Simulation summary

## *RhCl3 → *RhCl2 + *Cl on Rh(111) predosed with boron to 23.8 atoms nm⁻², 1.01 nm² cell
r²SCAN+rVV10//rev-vdW-DF2 results
remark: the same calculation in rev-vdW-DF2 missed its lab check on clean surfaces' barriers; the layer has a lower arrangement that the search missed; the saddle has no imaginary mode on a rigid slab; the surface itself rearranges; counts from the reactant's rearranged layer; the saddle is mainly another motion than the bond's breaking; the slab's lower magnetic state isn't used
transition-state energy referenced to the vapor-phase reactant: -5.72 eV

## the reaction Ir(acac)(CO)2* → Ir(acac)(CO)* + CO* on Ir(111) precovered with 11.2 Al per nm², 1.61 nm² cell, acac: acetylacetonate
optB88-vdW//rev-vdW-DF2 results
remark: the same calculation in rev-vdW-DF2 missed its lab check on clean surfaces' barriers; the surface itself rearranges; a bond is so stretched that an adsorbate may be little more than its pieces; the layer rearranges into a higher form than its reference, and a lower one may exist; it may split as it lands; the search may have missed a lower arrangement of the layer; a lower path, on which other bonds change too, may exist; DFT didn't follow the whole path
transition-state energy relative to the adsorbed reactant: 0.68 eV